{"formula": "Cs1 H2 Na1", "sg": "P4/nmm", "case": "start: r²SCAN", "xc": "GW (G₀W₀@r²SCAN)", "theoretical band gap [eV]": 5.25}
{"formula": "Pb3Se2Br2", "sg": "R-3m", "xc": "HSE06+D3", "theoretical band gap [eV]": 1.42, "experiment": "Pb3Se2Br2 (cubic): band gap = 1.48 eV"}